Relaxed structures from a DFT study of a Ga vacancy near the interface of HfO2 on GaAs(110)

They can include metastable forms and reference structures, such as a clean host or a free molecule. Learned potentials proposed many of the starting structures, and made any amorphous part.

A periodic cell (As48Ga47H4Hf39O78, charge -1), relaxed in r2SCAN:
216
Lattice="11.3358 0 0 0 12.0234 0 -0.0142 0.5917 27.5038" pbc="T T T"
Ga 8.141 2.25 0.058
As 1.282 0.094 0.293
As 6.896 4.397 0.264
Ga 2.826 2.05 0.421
As 1.327 4.046 0.445
Ga 8.747 10.378 0.503
Ga 8.526 6.167 0.641
Ga 2.784 10.174 0.631
As 1.316 8.12 0.714
As 7.378 8.329 0.671
Ga 2.601 6.052 0.825
As 9.666 2.159 2.115
Ga 5.864 12.057 2.108
Ga 11.294 0.307 2.324
As 4.433 2.091 2.302
Ga 11.206 3.998 2.4
Ga 5.683 4.205 2.406
As 4.345 6.242 2.483
Ga 5.668 8.379 2.489
As 9.979 6.129 2.575
As 4.216 10.307 2.554
As 10.026 10.253 2.583
Ga -0.003 8.178 2.749
As 7.045 0.14 4.329
Ga 8.45 2.127 4.304
As 1.156 0.929 4.418
Ga 3.304 2.039 4.408
As 1.218 3.503 4.4
As 7.085 4.165 4.417
Ga 8.468 6.183 4.501
Ga 3.034 6.557 4.525
As 7.093 8.215 4.494
Ga 8.508 10.231 4.502
As 1.538 8.386 4.578
As 4.08 10.206 6.214
As 9.758 2.176 6.432
Ga 11.266 4.09 6.437
Ga 5.666 12.03 6.395
Ga 11.28 0.272 6.521
As 4.382 2.125 6.543
Ga 5.711 4.174 6.451
As 4.334 6.202 6.533
As 9.938 6.166 6.459
Ga 0.066 8.154 6.487
Ga 5.634 8.351 6.486
As 9.987 10.194 6.471
Ga 8.413 2.168 8.446
As 1.45 4.184 8.366
Ga 2.937 10.203 8.357
As 7.099 12.139 8.393
Ga 2.827 2.158 8.462
As 7.064 4.204 8.492
Ga 2.844 6.208 8.494
Ga 8.511 6.189 8.458
As 1.457 8.208 8.508
As 7.106 8.213 8.462
Ga 8.577 10.186 8.497
As 1.43 12.18 8.485
As 9.972 2.198 10.354
Ga 0.061 4.196 10.361
Ga 5.654 8.244 10.447
Ga 5.66 12.16 10.354
As 4.236 2.146 10.478
Ga 5.6 4.188 10.463
As 4.247 6.219 10.53
As 9.937 6.177 10.453
Ga 0.073 8.141 10.523
As 4.18 10.206 10.475
As 10.013 10.156 10.518
Ga 0.036 12.206 10.532
As 7.275 12.185 12.219
Ga 8.497 2.276 12.271
As 1.523 4.171 12.332
As 7.029 4.194 12.444
Ga 8.389 6.214 12.358
As 7.028 8.23 12.458
Ga 8.573 10.125 12.495
Ga 2.744 10.204 12.501
Ga 2.912 2.129 12.579
As 1.453 8.114 12.583
As 1.37 12.229 12.642
Ga 2.969 6.15 12.66
Ga 5.672 12.103 13.941
As 10.021 2.335 14.222
Ga 11.327 4.496 14.152
As 9.67 6.238 14.414
Ga 11.174 8.196 14.421
As 4.155 10.23 14.426
Ga 5.697 4.163 14.526
Ga 5.656 8.25 14.514
As 4.34 2.068 14.572
Ga 11.134 12.222 14.626
As 9.791 10.194 14.688
As 4.305 6.185 14.764
H 8.981 2.389 15.321
O 1.164 5.056 15.43
O 6.496 11.69 15.601
H 6.603 8.478 15.735
O 7.03 4.133 15.957
O 0.405 8.023 16.323
O 0.087 0.721 16.519
Hf 4.373 11.94 16.62
Hf 8.333 5.624 16.736
Hf 1.565 6.263 16.825
O 8.664 7.91 17.215
O 9.073 3.833 17.311
Hf 10.244 9.081 17.331
O 6.534 6.312 17.428
Hf 7.239 11.625 17.389
O 3.086 1.201 17.475
O 5.859 1.208 17.472
O 2.737 10.763 17.484
Hf 10.394 2.339 17.64
Hf 6.928 2.879 17.619
O 3.235 7.504 17.63
O 8.532 1.325 17.689
O 2.888 4.932 17.716
O 5.094 3.794 17.846
O 5.38 10.524 17.78
O 8.988 10.676 17.822
O 0.233 5.544 18.046
Hf 4.639 5.958 18.003
Hf 1.3 12.199 18.063
O 1.083 2.48 18.203
Hf 3.212 3.034 18.384
Hf 3.71 9.307 18.481
O 8.718 5.966 18.745
O 0.079 10.43 18.677
Hf 7.422 7.586 18.927
O 10.813 0.948 19.134
O 10.629 7.952 19.057
O 5.28 7.775 19.225
O 7.253 11.812 19.496
Hf 10.55 5.946 19.642
Hf 9.326 11.711 19.614
O 7.162 3.235 19.655
O 10.424 3.478 19.676
O 2.159 9.079 19.864
O 7.695 9.295 19.874
O 1.934 0.685 19.989
O 4.348 2.153 20.036
O 4.93 5.244 19.972
O 2.258 3.759 20.055
O 4.208 10.38 20.22
Hf 0.723 2.423 20.44
Hf 0.169 9.162 20.376
Hf 6.283 10.492 20.652
O 7.254 6.842 20.827
Hf 8.784 3.409 20.93
O 8.936 1.266 20.978
Hf 5.533 3.465 20.963
O 0.675 6.405 21.037
O 10.138 10.611 21.09
Hf 3.494 0.6 21.244
O 9.414 5.301 21.23
Hf 5.262 6.801 21.266
O 3.291 7.075 21.444
Hf 2.263 5.178 21.56
O 5.428 12.118 21.616
O 10.045 8.048 21.693
Hf 3.13 9.173 21.747
O 5.298 8.834 21.873
O 0.166 1.292 22.088
O 0.884 3.71 22.111
O 7.222 4.354 22.112
O 4.114 4.301 22.237
O 1.143 8.929 22.234
O 7.542 10.866 22.34
O 2.896 1.888 22.575
Hf 8.186 6.283 22.581
O 3.055 11.069 22.568
O 5.93 2.331 22.701
Hf 9.204 9.586 22.755
Hf 9.67 0.903 22.875
O 9.33 3.007 22.852
Hf 0.209 7.261 23.078
O 5.874 6.519 23.182
O 7.746 8.28 23.346
O 1.778 5.893 23.382
Hf 6.259 12.286 23.41
O 9.998 6.062 23.619
Hf 0.939 2.433 23.751
O 10.035 11.153 23.807
Hf 5.797 8.658 23.916
O 3.539 8.81 23.932
O 7.913 1.157 24.037
Hf 4.224 3.059 23.959
Hf 7.599 3.204 23.998
O 10.269 8.61 24.193
O 5.533 10.613 24.287
O 4.59 0.972 24.486
O 7.81 5.348 24.477
O 10.713 1.457 24.619
Hf 3.411 11.397 24.562
O 1.727 12.471 24.657
O 2.424 3.233 24.828
O 4.008 5.057 24.785
O 0.18 4.233 24.901
O 5.922 3.545 25.01
Hf 5.818 5.698 25.21
O 0.903 7.286 25.168
Hf 2.035 5.268 25.302
O 0.991 9.889 25.31
Hf 9.813 5.099 25.382
Hf -0.01 11.679 25.408
O 5.673 7.637 25.569
Hf 2.578 8.551 25.689
O 8.805 3.383 25.76
Hf 10.761 8.581 26.104
O 3.449 10.324 26.295
O 3.114 6.765 26.438
O 9.762 6.792 26.567
O 10.055 10.435 26.607
H 3.871 2.655 26.767
H 6.498 8.918 26.953
As 7.066 0.646 27.42

A periodic cell (As48Ga47H4Hf39O78, net moment 1 μB), relaxed in r2SCAN:
216
Lattice="11.3358 0 0 0 12.0234 0 -0.0142 0.5917 27.5038" pbc="T T T"
Ga 8.166 2.281 0.064
As 1.341 0.111 0.267
As 6.889 4.391 0.296
As 1.317 4.055 0.438
Ga 2.862 2.109 0.476
Ga 8.719 10.359 0.497
Ga 8.526 6.163 0.646
Ga 2.744 10.13 0.631
As 1.299 8.096 0.724
As 7.35 8.319 0.674
Ga 2.632 6.04 0.811
Ga 11.098 0.219 2.032
Ga 5.828 0.112 2.14
As 9.754 2.231 2.186
As 4.328 2.086 2.441
Ga 5.647 4.17 2.432
Ga -0.002 4.076 2.482
As 4.313 6.21 2.526
Ga 5.632 8.307 2.489
As 4.245 10.3 2.51
As 9.976 6.144 2.582
As 9.998 10.204 2.62
Ga 0.035 8.16 2.795
As 7.044 0.172 4.339
Ga 8.512 2.12 4.339
As 1.496 3.976 4.411
As 7.095 4.147 4.425
Ga 2.982 1.898 4.499
Ga 2.785 6.136 4.482
Ga 8.468 6.163 4.509
As 7.082 8.223 4.464
As 1.592 8.291 4.607
Ga 8.483 10.25 4.556
As 2.165 11.513 4.85
As 10.04 2.047 6.289
Ga 5.526 8.285 6.346
Ga 5.676 0.228 6.395
Ga 0.037 4.106 6.374
Ga 5.705 4.23 6.446
As 4.018 10.438 6.356
As 4.305 2.237 6.526
As 9.93 6.122 6.463
As 4.237 6.206 6.468
Ga 0.046 8.101 6.459
As 9.972 10.134 6.502
Ga 0.203 12.031 6.452
Ga 8.572 2.131 8.307
As 1.449 4.198 8.379
As 7.123 4.156 8.435
Ga 8.467 6.204 8.422
As 7 8.243 8.383
As 7.121 12.17 8.365
Ga 2.842 2.18 8.499
Ga 2.853 6.211 8.502
As 1.428 8.198 8.503
Ga 2.812 10.244 8.496
Ga 8.538 10.166 8.49
As 1.395 0.202 8.585
As 9.959 2.215 10.337
Ga 0.038 4.219 10.349
Ga 5.679 12.19 10.348
Ga 5.647 4.164 10.431
As 9.897 6.201 10.429
Ga 5.646 8.23 10.432
As 4.244 2.156 10.5
As 4.269 6.197 10.512
Ga 0.05 8.147 10.524
As 4.208 10.214 10.486
As 9.976 10.158 10.514
Ga 11.316 12.216 10.6
As 7.272 12.189 12.217
Ga 8.482 2.285 12.257
As 1.503 4.181 12.319
As 7.023 4.202 12.442
Ga 8.381 6.221 12.356
As 7.014 8.23 12.442
Ga 8.557 10.121 12.506
Ga 2.732 10.21 12.505
Ga 2.896 2.14 12.59
Ga 2.972 6.141 12.641
As 1.451 8.115 12.566
As 1.358 12.234 12.665
Ga 5.662 12.109 13.939
Ga 11.316 4.499 14.148
As 10.01 2.339 14.204
As 9.663 6.245 14.407
Ga 11.176 8.195 14.418
As 4.152 10.231 14.42
Ga 5.684 4.169 14.529
Ga 5.642 8.246 14.5
As 4.33 2.075 14.575
Ga 11.114 12.229 14.642
As 9.788 10.191 14.682
As 4.285 6.189 14.751
H 8.956 2.4 15.289
O 1.152 5.053 15.428
O 6.487 11.695 15.596
H 6.609 8.471 15.704
O 7.018 4.139 15.954
O 0.401 8.023 16.317
O 0.076 0.729 16.521
Hf 4.368 11.941 16.623
Hf 8.325 5.629 16.735
Hf 1.563 6.261 16.822
O 8.659 7.908 17.214
O 9.065 3.835 17.306
Hf 10.24 9.076 17.332
O 6.526 6.316 17.431
Hf 7.235 11.628 17.384
O 3.081 1.202 17.476
O 5.853 1.21 17.471
O 2.732 10.764 17.484
Hf 10.389 2.346 17.648
Hf 6.923 2.882 17.618
O 3.234 7.503 17.633
O 8.529 1.327 17.688
O 2.887 4.93 17.71
O 5.375 10.524 17.776
O 8.981 10.673 17.815
O 5.092 3.797 17.854
O 0.232 5.545 18.047
Hf 4.635 5.957 18.014
Hf 1.295 12.203 18.065
O 1.081 2.479 18.206
Hf 3.208 3.034 18.385
Hf 3.706 9.308 18.48
O 8.714 5.965 18.745
O 0.068 10.433 18.68
Hf 7.42 7.586 18.931
O 10.809 0.949 19.137
O 10.628 7.952 19.057
O 5.278 7.777 19.234
O 7.251 11.808 19.492
Hf 10.547 5.945 19.643
Hf 9.326 11.705 19.607
O 7.158 3.236 19.656
O 10.42 3.477 19.676
O 2.155 9.081 19.866
O 7.698 9.292 19.885
O 1.93 0.684 19.991
O 4.343 2.151 20.041
O 4.917 5.244 19.981
O 2.254 3.76 20.055
O 4.205 10.381 20.221
Hf 0.721 2.422 20.441
Hf 0.165 9.165 20.376
Hf 6.281 10.493 20.651
O 7.25 6.835 20.829
Hf 8.779 3.406 20.929
O 8.932 1.264 20.976
Hf 5.528 3.464 20.965
O 0.67 6.399 21.043
O 10.133 10.612 21.092
Hf 3.492 0.596 21.245
O 9.41 5.297 21.23
Hf 5.259 6.806 21.268
O 3.288 7.076 21.453
Hf 2.264 5.176 21.561
O 5.427 12.116 21.619
O 10.044 8.046 21.692
Hf 3.126 9.173 21.746
O 5.293 8.836 21.881
O 0.164 1.289 22.09
O 0.889 3.706 22.117
O 7.218 4.348 22.116
O 4.108 4.29 22.243
O 1.14 8.93 22.238
O 7.54 10.864 22.343
O 2.894 1.878 22.585
Hf 8.182 6.275 22.58
O 3.058 11.067 22.575
O 5.931 2.326 22.709
Hf 9.197 9.58 22.748
Hf 9.666 0.903 22.867
O 9.326 3.001 22.854
Hf 0.206 7.259 23.074
O 5.869 6.513 23.186
O 7.742 8.274 23.343
O 1.78 5.896 23.386
Hf 6.26 12.28 23.412
O 9.997 6.06 23.618
Hf 0.944 2.426 23.752
O 10.037 11.148 23.803
Hf 5.8 8.654 23.921
O 3.536 8.82 23.944
O 7.913 1.15 24.046
Hf 4.224 3.05 23.963
Hf 7.593 3.196 23.997
O 10.257 8.607 24.195
O 5.54 10.609 24.304
O 4.592 0.964 24.496
O 7.811 5.337 24.481
O 10.714 1.452 24.619
Hf 3.418 11.387 24.567
O 1.723 12.45 24.666
O 2.428 3.219 24.843
O 4.009 5.049 24.785
O 0.183 4.227 24.897
O 5.922 3.537 25.021
Hf 5.818 5.691 25.205
O 0.889 7.279 25.177
Hf 2.037 5.259 25.295
O 0.973 9.876 25.323
Hf 9.817 5.095 25.377
Hf 11.31 11.666 25.387
O 5.686 7.63 25.573
Hf 2.566 8.544 25.683
O 8.813 3.38 25.773
Hf 10.746 8.574 26.101
O 3.433 10.318 26.314
O 3.119 6.766 26.427
O 9.749 6.784 26.573
O 10.037 10.438 26.618
H 3.885 2.663 26.809
H 6.508 8.915 26.93
As 7.077 0.684 27.477

A periodic cell (As48Ga47H4Hf39O78, net moment 1 μB), relaxed in r2SCAN:
216
Lattice="11.3358 0 0 0 12.0234 0 -0.0142 0.5917 27.5038" pbc="T T T"
Ga 8.14 2.257 0.042
As 1.291 0.093 0.298
As 6.915 4.41 0.266
Ga 2.833 2.048 0.412
As 1.34 4.04 0.445
Ga 8.753 10.374 0.491
Ga 8.556 6.17 0.648
Ga 2.776 10.168 0.647
As 1.322 8.117 0.727
As 7.387 8.324 0.667
Ga 2.604 6.048 0.822
As 9.672 2.163 2.101
Ga 5.868 12.063 2.088
Ga 11.296 0.312 2.317
As 4.444 2.095 2.291
Ga 11.22 3.995 2.388
Ga 5.698 4.205 2.394
As 4.354 6.24 2.476
Ga 5.675 8.373 2.469
As 10.024 6.141 2.582
As 4.236 10.31 2.577
As 10.029 10.258 2.58
Ga 0.032 8.211 2.762
As 7.074 0.139 4.296
Ga 8.471 2.134 4.287
As 1.162 0.918 4.411
Ga 3.304 2.052 4.384
As 1.217 3.487 4.394
As 7.095 4.16 4.406
Ga 8.498 6.161 4.486
Ga 3.059 6.6 4.509
As 7.124 8.194 4.46
Ga 8.523 10.222 4.5
As 1.571 8.44 4.615
Ga 5.72 12.122 6.34
As 9.757 2.173 6.423
Ga 11.277 4.077 6.434
Ga 5.733 4.158 6.441
As 4.256 10.162 6.43
Ga 11.271 0.268 6.502
As 4.365 2.133 6.528
As 9.946 6.15 6.455
As 4.317 6.16 6.526
Ga 0.059 8.141 6.482
Ga 5.718 8.2 6.459
As 9.99 10.185 6.469
Ga 8.413 2.163 8.436
As 1.451 4.17 8.364
Ga 2.82 10.186 8.421
As 7.091 12.125 8.388
Ga 2.833 2.15 8.47
As 7.062 4.193 8.491
Ga 2.848 6.189 8.506
Ga 8.528 6.163 8.457
As 1.426 8.168 8.514
As 7.124 8.194 8.472
Ga 8.583 10.176 8.489
As 1.402 12.194 8.48
As 9.961 2.19 10.348
Ga 0.062 4.182 10.362
Ga 5.646 8.224 10.442
Ga 5.649 12.161 10.352
As 4.23 2.142 10.482
Ga 5.6 4.178 10.465
As 4.242 6.206 10.532
As 9.934 6.16 10.458
Ga 0.054 8.129 10.541
As 10.003 10.149 10.515
As 4.18 10.195 10.468
Ga 0.02 12.201 10.545
As 7.267 12.179 12.206
Ga 8.489 2.272 12.268
As 1.514 4.164 12.334
As 7.021 4.187 12.445
Ga 8.379 6.205 12.359
As 7.02 8.225 12.447
Ga 8.564 10.12 12.496
Ga 2.722 10.199 12.507
Ga 2.9 2.124 12.586
As 1.442 8.107 12.585
As 1.356 12.226 12.645
Ga 2.959 6.142 12.665
Ga 5.669 12.105 13.939
As 10.009 2.336 14.216
Ga 11.315 4.498 14.153
As 9.659 6.24 14.411
Ga 11.16 8.197 14.425
As 4.156 10.227 14.409
Ga 5.688 4.163 14.533
Ga 5.646 8.244 14.504
As 4.334 2.066 14.568
Ga 11.114 12.224 14.636
As 9.774 10.194 14.682
As 4.295 6.185 14.757
H 8.962 2.393 15.308
O 1.157 5.068 15.42
O 6.49 11.692 15.595
H 6.607 8.475 15.712
O 7.02 4.136 15.956
O 0.395 8.028 16.317
O 0.079 0.724 16.516
Hf 4.367 11.942 16.622
Hf 8.324 5.63 16.74
Hf 1.56 6.266 16.826
O 8.657 7.91 17.214
O 9.064 3.836 17.309
Hf 10.238 9.081 17.337
O 6.524 6.317 17.428
Hf 7.235 11.628 17.385
O 3.081 1.204 17.473
O 5.851 1.21 17.466
O 2.734 10.765 17.479
Hf 10.387 2.346 17.648
Hf 6.922 2.881 17.62
O 3.23 7.505 17.63
O 8.526 1.329 17.685
O 2.883 4.933 17.71
O 5.088 3.798 17.849
O 5.375 10.525 17.773
O 8.984 10.68 17.817
O 0.224 5.547 18.041
Hf 4.633 5.959 18.012
Hf 1.294 12.202 18.064
O 1.078 2.481 18.202
Hf 3.206 3.036 18.385
Hf 3.706 9.309 18.482
O 8.711 5.969 18.747
O 0.075 10.431 18.677
Hf 7.415 7.591 18.93
O 10.807 0.949 19.134
O 10.624 7.955 19.057
O 5.274 7.779 19.23
O 7.247 11.816 19.491
Hf 10.546 5.949 19.642
Hf 9.32 11.712 19.614
O 7.157 3.238 19.656
O 10.418 3.479 19.674
O 2.156 9.084 19.866
O 7.693 9.301 19.874
O 1.931 0.689 19.989
O 4.342 2.158 20.038
O 4.921 5.249 19.976
O 2.251 3.764 20.053
O 4.205 10.386 20.22
Hf 0.719 2.425 20.441
Hf 0.166 9.166 20.377
Hf 6.279 10.498 20.653
O 7.25 6.847 20.83
Hf 8.779 3.412 20.93
O 8.932 1.269 20.98
Hf 5.528 3.469 20.963
O 0.672 6.411 21.036
O 10.134 10.614 21.09
Hf 3.49 0.604 21.247
O 9.412 5.303 21.23
Hf 5.258 6.807 21.27
O 3.288 7.083 21.452
Hf 2.26 5.182 21.559
O 5.427 12.125 21.616
O 10.043 8.052 21.695
Hf 3.127 9.181 21.748
O 5.295 8.841 21.877
O 0.164 1.296 22.09
O 0.882 3.715 22.113
O 7.218 4.359 22.111
O 4.111 4.306 22.24
O 1.141 8.937 22.236
O 7.539 10.868 22.342
O 2.893 1.893 22.579
Hf 8.187 6.288 22.58
O 3.058 11.076 22.576
O 5.928 2.337 22.706
Hf 9.203 9.592 22.754
Hf 9.668 0.91 22.876
O 9.327 3.011 22.854
Hf 0.21 7.267 23.075
O 5.872 6.526 23.187
O 7.748 8.284 23.35
O 1.774 5.898 23.381
Hf 6.258 12.291 23.411
O 9.999 6.069 23.62
Hf 0.942 2.437 23.751
O 10.039 11.157 23.808
Hf 5.803 8.668 23.917
O 3.539 8.826 23.941
O 7.91 1.161 24.041
Hf 4.222 3.063 23.962
Hf 7.591 3.208 23.993
O 10.269 8.615 24.195
O 5.536 10.62 24.298
O 4.59 0.976 24.489
O 7.81 5.35 24.476
O 10.716 1.463 24.622
Hf 3.417 11.398 24.571
O 1.729 12.472 24.662
O 2.424 3.238 24.834
O 4.006 5.066 24.783
O 0.179 4.24 24.906
O 5.92 3.554 25.016
Hf 5.816 5.708 25.2
O 0.91 7.293 25.173
Hf 2.035 5.274 25.297
O 0.998 9.891 25.323
Hf 9.811 5.103 25.377
Hf -0.009 11.683 25.401
O 5.668 7.647 25.571
Hf 2.589 8.556 25.692
O 8.804 3.385 25.762
Hf 10.769 8.585 26.097
O 3.452 10.33 26.319
O 3.116 6.769 26.446
O 9.773 6.793 26.572
O 10.057 10.438 26.609
H 3.88 2.647 26.764
H 6.518 8.89 26.942
As 7.071 0.646 27.415

A periodic cell (As48Ga47H4Hf39O78, charge +1), relaxed in r2SCAN:
216
Lattice="11.3358 0 0 0 12.0234 0 -0.0142 0.5917 27.5038" pbc="T T T"
Ga 8.262 2.324 0.098
As 6.926 4.407 0.289
Ga 2.857 1.974 0.428
As 1.285 3.931 0.403
As 1.567 11.882 0.447
Ga 8.754 10.364 0.48
Ga 8.512 6.226 0.598
As 7.312 8.384 0.553
Ga 2.567 5.922 0.804
As 1.381 8.05 0.753
Ga 3.163 9.883 0.767
Ga 5.274 8.576 2.062
Ga 6.124 0.564 2.176
As 9.875 2.147 2.183
Ga 0.127 0.183 2.388
As 4.298 2.183 2.42
Ga 11.296 4.106 2.434
Ga 5.679 4.269 2.405
As 4.291 6.282 2.442
As 9.945 6.187 2.549
As 9.977 10.28 2.566
Ga 11.279 8.24 2.663
As 6.857 8.324 4.214
Ga 8.529 2.197 4.276
As 2.884 10.229 4.325
As 7.065 0.19 4.38
As 1.44 4.184 4.391
As 7.079 4.199 4.403
Ga 8.35 6.292 4.403
As 1.412 0.21 4.524
Ga 2.93 2.187 4.469
Ga 2.874 6.218 4.454
Ga 8.435 10.194 4.456
As 1.409 8.24 4.623
As 9.896 2.213 6.33
Ga 5.636 8.242 6.348
Ga 5.608 0.221 6.368
Ga 5.678 4.216 6.434
Ga 11.3 4.237 6.361
As 9.833 6.245 6.394
Ga 11.279 0.195 6.516
As 4.243 2.228 6.499
As 4.254 6.215 6.465
As 4.144 10.237 6.457
As 9.854 10.221 6.475
Ga 11.261 8.232 6.588
Ga 8.458 2.206 8.346
As 1.388 4.235 8.357
As 7.054 4.212 8.447
Ga 8.455 6.231 8.433
As 7.018 8.241 8.398
As 7.048 12.201 8.353
As 1.343 0.222 8.524
Ga 2.781 2.212 8.482
Ga 2.831 6.216 8.482
As 1.388 8.196 8.531
Ga 2.731 10.243 8.498
Ga 8.479 10.208 8.505
As 9.92 2.227 10.323
Ga 5.619 12.222 10.347
Ga 0.006 4.229 10.359
Ga 5.588 4.201 10.444
As 9.873 6.204 10.432
Ga 5.597 8.255 10.417
As 4.185 2.187 10.485
As 4.216 6.229 10.505
As 4.155 10.241 10.469
As 9.942 10.184 10.505
Ga -0.002 8.164 10.555
Ga 11.295 12.237 10.578
As 7.23 12.206 12.203
Ga 8.45 2.298 12.251
As 1.471 4.191 12.32
As 6.986 4.213 12.438
Ga 8.337 6.234 12.351
As 6.977 8.248 12.419
Ga 8.523 10.139 12.503
Ga 2.694 10.231 12.511
Ga 2.865 2.158 12.6
Ga 2.927 6.159 12.641
As 1.416 8.134 12.574
As 1.322 12.253 12.654
Ga 5.639 12.125 13.944
Ga 11.276 4.503 14.147
As 9.972 2.343 14.197
As 9.631 6.256 14.395
Ga 11.143 8.202 14.426
As 4.13 10.242 14.41
Ga 5.66 4.176 14.538
Ga 5.611 8.252 14.486
As 4.303 2.085 14.581
Ga 11.081 12.234 14.646
As 4.252 6.199 14.736
As 9.748 10.199 14.683
H 8.908 2.422 15.269
O 1.114 5.046 15.428
O 6.467 11.69 15.598
H 6.595 8.461 15.68
O 7.007 4.137 15.955
O 0.393 8.015 16.31
O 0.078 0.724 16.518
Hf 4.375 11.924 16.634
Hf 8.321 5.622 16.733
Hf 1.572 6.248 16.814
O 8.66 7.901 17.215
O 9.071 3.828 17.297
Hf 10.245 9.066 17.343
O 6.526 6.312 17.435
Hf 7.249 11.627 17.38
O 3.088 1.186 17.484
O 5.861 1.204 17.474
O 2.739 10.749 17.492
Hf 6.934 2.873 17.622
O 3.245 7.487 17.644
O 8.533 1.323 17.673
Hf 10.393 2.336 17.655
O 2.903 4.91 17.686
O 5.386 10.513 17.785
O 8.994 10.669 17.819
O 5.105 3.788 17.874
Hf 4.643 5.943 18.03
O 0.261 5.54 18.062
Hf 1.298 12.191 18.068
O 1.088 2.458 18.213
Hf 3.219 3.02 18.383
Hf 3.714 9.295 18.488
O 8.726 5.954 18.741
O 0.079 10.416 18.686
Hf 7.436 7.579 18.934
O 10.81 0.931 19.14
O 10.628 7.941 19.064
O 5.293 7.768 19.248
O 7.264 11.8 19.488
Hf 10.557 5.932 19.645
Hf 9.335 11.682 19.624
O 7.179 3.218 19.665
O 10.427 3.456 19.677
O 2.168 9.065 19.874
O 7.719 9.286 19.886
O 1.938 0.665 20
O 2.264 3.75 20.048
O 4.925 5.232 19.993
O 4.352 2.134 20.051
O 4.214 10.372 20.231
Hf 0.734 2.405 20.443
Hf 0.181 9.148 20.381
Hf 6.295 10.481 20.647
O 7.274 6.824 20.833
Hf 8.795 3.381 20.945
O 8.949 1.24 21.003
Hf 5.543 3.444 20.966
O 0.685 6.388 21.048
O 10.155 10.593 21.104
O 9.428 5.274 21.237
Hf 3.506 0.573 21.251
Hf 5.282 6.801 21.267
O 3.309 7.063 21.459
Hf 2.286 5.161 21.555
O 5.447 12.105 21.616
O 10.059 8.031 21.705
Hf 3.143 9.159 21.754
O 5.318 8.827 21.887
O 0.182 1.275 22.104
O 0.915 3.689 22.117
O 7.241 4.327 22.128
O 4.121 4.259 22.247
O 1.157 8.919 22.245
O 7.569 10.853 22.343
O 2.914 1.855 22.597
Hf 8.205 6.259 22.583
O 3.093 11.049 22.602
O 5.96 2.308 22.717
Hf 9.224 9.569 22.762
Hf 9.692 0.884 22.893
O 9.351 2.981 22.878
Hf 0.231 7.243 23.071
O 5.904 6.494 23.185
O 1.804 5.882 23.382
O 7.769 8.261 23.364
Hf 6.287 12.263 23.405
O 10.018 6.054 23.624
Hf 0.971 2.41 23.754
O 10.092 11.129 23.82
Hf 5.823 8.636 23.922
O 3.561 8.787 23.932
Hf 4.245 3.021 23.964
Hf 7.612 3.177 24.006
O 7.934 1.128 24.076
O 10.29 8.597 24.209
O 5.577 10.59 24.308
O 4.623 0.937 24.506
O 7.84 5.312 24.49
Hf 3.457 11.354 24.594
O 10.759 1.427 24.656
O 1.775 12.437 24.698
O 4.027 5.029 24.771
O 2.452 3.194 24.857
O 0.203 4.209 24.876
O 5.941 3.518 25.031
Hf 5.834 5.672 25.185
O 0.915 7.254 25.185
Hf 2.057 5.233 25.282
O 1.045 9.854 25.336
Hf 9.849 5.087 25.378
Hf 0.04 11.643 25.406
O 5.642 7.6 25.569
Hf 2.626 8.499 25.679
O 8.849 3.37 25.801
Hf 10.802 8.562 26.096
O 3.546 10.225 26.323
O 3.115 6.71 26.449
O 9.769 6.792 26.569
O 10.082 10.431 26.625
H 6.698 9.032 26.685
H 3.933 2.64 26.815
As 7.091 0.735 27.486
